First-principles data

Compound & Space group & System & Theory & Remark & Result \\
\hline
monoclinic HfO2 & P21/c & In on Hf's site next to La on Hf's site & PBE0 & the host may rearrange around In_Hf–La_Hf(0) & E$_{b}$ (> 0 is attractive) for ($\mathrm{In_{Hf}}$-$\mathrm{La_{Hf}}$)$^{0}$ formed from $\mathrm{In_{Hf}}^{0}$ + $\mathrm{La_{Hf}}^{0}$ 1.25 eV \\
RbKS & Pnma & Sr on K's site & HSE06 hybrid DFT & - & (+1/0) thermodynamic transition level above the valence band edge 3.33 eV; (+1/0) thermodynamic transition level below the conduction band edge 0.07 eV \\
YCuS2 & Pnma & Cu vacancy, in the growth that favours it most & r2SCAN with HSE06 band edges & - & energy of formation for net charge 0 with the electron chemical potential at the VBM 1.15 eV; energy of formation for net charge -1 with the electron chemical potential at the VBM 1.21 eV \\
Li$_{2}$SeI$_{6}$ & R-3 & - & r2SCAN+rVV10 & - & geometric thickness of one layer (without vdW radii) 3.31 Å; relaxation strain of the exfoliated layer 0.0 %; center-to-center distance between adjacent layers in the bulk 6.67 Å; shortest interatomic distance between layers 4.12 Å \\